DFT-HSE06 gives Mo5Ru3Ni2 (Cm) (at 10 GPa) an average volume per atom of 13.3 Å3/atom.